{"compound": "MgLiSn", "space_group": "F-43m", "method": "PBE", "minimum optical phonon frequency ω_min at the Γ point (imaginary modes negative) [cm^-1]": 147.3}
{"compound": "HgMg2SeTe2", "space_group": "Imm2, #44", "method": "PET-MAD-S 1.6+D3(BJ) (machine-learned potential)", "remark": "without LO-TO splitting", "highest-frequency Γ mode without LO–TO splitting [cm^-1]": 296}